compound & symmetry & functional & result \\
\hline
TlAgO5Se & C2/c & r2SCAN & formation energy -0.64 eV/atom \\
Pd6VTa & P4/mmm & r2SCAN & mean atomic volume 15.1 Å³/atom \\